First-principles data

1. gaseous nBuSH⁻, doublet, in loosely held pieces, anion of: 1-butanethiol: ωB97X-D3(BJ) (remark: the ion is at best metastable) shortest C-H distance 1.096 Å, shortest C-C distance 1.488 Å, shortest S-H distance 1.346 Å
2. gaseous cymene, cymene: p-cymene: PBE0-D3(BJ) shortest C-H distance 1.080 Å, longest C-H distance 1.09 Å, shortest C-C distance 1.380 Å, longest C-C distance 1.52 Å
3. gaseous CH2FI⁻, doublet, in loosely held pieces, anion of: fluoroiodomethane: ωB97X-D3(BJ) shortest C-H distance 1.082 Å, C-F distance 1.359 Å, C-I distance 3.726 Å
4. gaseous CH3CH2CH2CH2CH3: PBE0-D3(BJ) shortest C-H distance 1.090 Å, longest C-H distance 1.10 Å, C-C distance 1.52 Å
5. gaseous CH2CHO⁺, singlet, rearranged, cation of: vinoxy radical: ωB97X-D3(BJ) shortest C-H distance 1.086 Å, C-C distance 1.430 Å, shortest C-O distance 1.233 Å
6. gaseous SiCl3OCH(CH2N(CH3)2)(CH3): PBE0-D3(BJ) shortest C-H distance 1.090 Å, longest C-H distance 1.10 Å, C-C distance 1.51 Å, C-O distance 1.42 Å, C-N distance 1.45 Å, Si-O distance 1.60 Å
7. gaseous cyclo[CH2CH2CH2CH2CH2CH2]: PBE0-D3(BJ) shortest C-H distance 1.090 Å, longest C-H distance 1.10 Å, C-C distance 1.52 Å
8. gaseous CH3N(CH3)CH2CHNCH3: PBE0-D3(BJ) shortest C-H distance 1.090 Å, longest C-H distance 1.10 Å, shortest C-N distance 1.260 Å, longest C-N distance 1.45 Å, C-C distance 1.50 Å